DFT results

DD-RSH-CAM gives Au on Al's site in Ga7AlAs8 in F-43m (an ordered alloy) (remark: this charge state isn't settled) a shortest Au–As separation, defect charge +1 of 2.47 Å, an Au off-site displacement, q = +1 of 0.05 Å, a shortest Au–As separation, defect charge 0 of 2.48 Å, an Au off-site displacement, q = 0 of 0.06 Å, a shortest Au–As separation, defect charge -1 of 2.49 Å and an Au off-site displacement, q = -1 of 0.05 Å.